Computed values

We ran LDA on the (010) surface of HfTiSe4 in P21/m (7.7 Å film) and found that its valence band maximum below the vacuum level is 6.18 eV.